First-principles data

1. gas-phase DI process e⁻ + HfCl(NH2)2 → 2e⁻ + HfCl(NH2)⁺ + NH2: r²SCAN-D4//ωB97X-D3(BJ) (remark: not checked against measurements) thermochemical threshold Eth(0 K) 11.26 eV